## Ir2NbTaLa (space group I-4m2, No. 119)
r2SCAN meta-GGA results
density of states within about 0.2 eV of the Fermi level: 0.622 states/eV per atom

## Ta2Pd (space group I4/mcm), on the lattice of Ta2Ni
MS-PBEl results
density of states within about 0.2 eV of the Fermi level: 0.876 states/eV per atom

## merenskyite (PdTe2)
WC results
density of states within about 0.2 eV of the Fermi level: 0.488 states/eV per atom
mean Fermi velocity: 6.340 10⁵ m/s

## GaCuPdBa (space group R3m, No. 160), (0001) plane strained biaxially by +1.5%
AM05 results
density of states within about 0.2 eV of the Fermi level: 0.608 states/eV per atom
mean Fermi velocity: 4.949 10⁵ m/s
energy relative to the unstrained cell: 4.983 meV/atom
mean in-plane stress, positive in tension: 2.418 GPa

## SnCuScMg (space group F-43m, No. 216)
SOGGA11 results
remark: doubtful
density of states within about 0.2 eV of the Fermi level: 0.423 states/eV per atom
mean Fermi velocity: 4.469 10⁵ m/s

## Ga2Mo3TiC2 (space group P3m1, No. 156)
r2SCAN meta-GGA results
density of states within about 0.2 eV of the Fermi level: 0.421 states/eV per atom

## InZr7 (space group Fm-3m, No. 225)
DFT-LDA results
density of states within about 0.2 eV of the Fermi level: 1.412 states/eV per atom

## Nb (space group Fddd, No. 70), (010) plane strained biaxially by +0.75%
WC results
density of states within about 0.2 eV of the Fermi level: 1.108 states/eV per atom
mean Fermi velocity: 5.574 10⁵ m/s

## ZnVSc2 (space group P4/mmm, No. 123)
r2SCAN meta-GGA results
remark: not the ground state; doubtful
density of states within about 0.2 eV of the Fermi level: 1.036 states/eV per atom
mean Fermi velocity: 2.596 10⁵ m/s

## GaIn2Te3 (space group P-3m1, No. 164), (0001) plane strained biaxially by -2%
vdW-DF2 results
density of states within about 0.2 eV of the Fermi level: 0.459 states/eV per atom
mean in-plane stress, positive in tension: -1.085 GPa

## AlGaNbTi (space group Pmmm, No. 47), (100) plane strained biaxially by +1%
vdW-DF3-opt2 results
density of states within about 0.2 eV of the Fermi level: 0.534 states/eV per atom
mean Fermi velocity: 4.953 10⁵ m/s
energy relative to the unstrained cell: 0.930 meV/atom
mean in-plane stress, positive in tension: 1.110 GPa

## ordered Al0.5In0.5Zr2C (space group P-6m2, No. 187), lattice fixed to that of MgZr4InC2
HSEsol results
density of states within about 0.2 eV of the Fermi level: 0.223 states/eV per atom

## rock-salt CrC, (110) plane strained biaxially by +0.8%
optB88-vdW results
density of states within about 0.2 eV of the Fermi level: 0.933 states/eV per atom
mean Fermi velocity: 2.488 10⁵ m/s
spin polarisation near the Fermi level: 55.56 %
largest spin moment on one atom: 1.612 μB

## InCu4Lu (space group F-43m, No. 216)
HSE06 hybrid DFT results
density of states within about 0.2 eV of the Fermi level: 0.083 states/eV per atom

## AlHfTi6 (space group P-6m2, No. 187)
rev-vdW-DF2 results
density of states within about 0.2 eV of the Fermi level: 0.920 states/eV per atom

## GaMnLa (space group P4/nmm, No. 129)
r2SCAN meta-GGA results
remark: not the ground state
density of states within about 0.2 eV of the Fermi level: 0.636 states/eV per atom
spin polarisation near the Fermi level: -14.49 %
largest spin moment on one atom: 4.040 μB

## ordered Hf0.5Zr1.5PtN (space group P3m1, No. 156)
HISS results
density of states within about 0.2 eV of the Fermi level: 0.544 states/eV per atom

## Ta3V2CN4 (space group P-6m2)
r2SCAN meta-GGA results
density of states within about 0.2 eV of the Fermi level: 0.380 states/eV per atom

## Ru2LaSiAs (space group I4mm, No. 107)
LAK results
density of states within about 0.2 eV of the Fermi level: 0.419 states/eV per atom

## In2B3P5 (space group Imm2, No. 44)
SCAN results
density of states within about 0.2 eV of the Fermi level: 0.068 states/eV per atom

## Cu2Ni3Ge (space group Cmmm, No. 65)
HSEsol results
density of states within about 0.2 eV of the Fermi level: 0.260 states/eV per atom

## InTaS2 (space group P-6m2, No. 187), uniaxial [0001] strain of +2.4%, laterally clamped
WC results
density of states within about 0.2 eV of the Fermi level: 0.357 states/eV per atom
mean Fermi velocity: 5.177 10⁵ m/s
uniaxial stress, positive in tension: 2.739 GPa

## AuWHf2 (space group P4/mmm, No. 123)
DFT (PBEsol) results
density of states within about 0.2 eV of the Fermi level: 0.756 states/eV per atom
mean Fermi velocity: 4.375 10⁵ m/s
shear modulus (Hill average): 58.45 GPa
Young's modulus (Hill average): 157.4 GPa
elastic constant C11: 245.2 GPa
elastic constant C12: 152.8 GPa

## VRh2Ni (space group P4/mmm)
WC results
density of states within about 0.2 eV of the Fermi level: 0.986 states/eV per atom
mean Fermi velocity: 2.643 10⁵ m/s

## Pb3InLa6 (space group Pmm2, No. 25)
HSE06 hybrid DFT results
remark: doubtful: it relaxed to a cell whose proportions differ from the given one's by over 8%
density of states within about 0.2 eV of the Fermi level: 0.729 states/eV per atom

## La2NiAs2 (space group I4/mmm)
r2SCAN+rVV10 results
density of states within about 0.2 eV of the Fermi level: 0.285 states/eV per atom

## LaAgSi (space group I-4m2)
WC results
density of states within about 0.2 eV of the Fermi level: 0.753 states/eV per atom

## NiTiAs (space group P63/mmc, No. 194), lattice fixed to that of HfNiAs
MS-PBEl results
density of states within about 0.2 eV of the Fermi level: 0.698 states/eV per atom
spin polarisation near the Fermi level: 5.87 %
largest spin moment on one atom: 0.122 μB

## PtRu4Ti (space group F-43m, No. 216)
r2SCAN meta-GGA results
density of states within about 0.2 eV of the Fermi level: 1.562 states/eV per atom

## NiAs-type AlAs, (0001) plane strained biaxially by +1.2%
HSE06 hybrid DFT results
density of states within about 0.2 eV of the Fermi level: 0.128 states/eV per atom
energy relative to the unstrained cell: 2.533 meV/atom
mean in-plane stress, positive in tension: 2.035 GPa

## AlRh2Si2 (space group P-3m1, No. 164)
DFT (PBEsol) results
density of states within about 0.2 eV of the Fermi level: 0.227 states/eV per atom
shear modulus (Hill average): 63.16 GPa
Young's modulus (Hill average): 169.9 GPa
elastic constant C11: 263.7 GPa
elastic constant C12: 105.5 GPa
elastic constant C13: 143.4 GPa

## Ga2FeAsS3 (space group Cm)
DFT (PBEsol) results
remark: not the ground state
density of states within about 0.2 eV of the Fermi level: 0.618 states/eV per atom
spin polarisation near the Fermi level: -28.27 %
largest spin moment on one atom: 2.878 μB